LaCu2AlGe (space group P4/nmm); r2SCAN; size of the Al NMR quadrupolar coupling C_Q: 4.99 MHz; position of the highest-frequency peak in the aluminum NQR spectrum: 1.50 MHz; EFG V_zz (Ge): 3.88 ×10²¹ V/m²; asymmetry parameter of the electric field gradient at Ge: 0.00; size of the Ge NMR quadrupolar coupling C_Q: 18.4 MHz; position of the highest-frequency peak in the germanium NQR spectrum: 3.07 MHz
Cu3(PO4)2 (space group P21/c, #14); r2SCAN+U; magnetization M: 0.00 μB/atom
La2NiAg3 (space group Pmm2, #25); r2SCAN; intraband plasma frequency: 3.99 eV; RMS Fermi velocity: 4.40 ×10⁵ m/s; ρ_0λ product: 14.5 ×10⁻¹⁶ Ω m²; lowest free-carrier plasma energy: 3.60 eV; maximum Drude plasma frequency: 4.31 eV; ρλ product along the best axis: 12.1 ×10⁻¹⁶ Ω m²
Ca2Ir2Zn3Ga (space group Cm); r2SCAN; volume-specific absorption cross-section σ_abs/V of a small sphere in H₂O (400–700 nm): 17 μm²/μm³; volume-specific absorption cross-section σ_abs/V of a small sphere in H₂O (700–1350 nm): 5.3 μm²/μm³
Ta2Nb2Mo3 (space group R-3m, #166); r2SCAN; N(E_F): 0.80 per eV per atom
Ir2AuSi4 (space group R-3m, #166); r2SCAN (remark: elastically unstable); mass density: 10.3 g/cm^3
La2Pd3SnGe4 (space group P-4m2, #115); r2SCAN; minimum Pd–Ge interatomic distance: 2.45 angstrom; minimum Sn–Ge interatomic distance: 2.73 angstrom; minimum La–Ge interatomic distance: 3.32 angstrom
Nb2NiSi2 (space group Immm); r2SCAN; worst-axis ρ_0λ: 39.8 ×10⁻¹⁶ Ω m²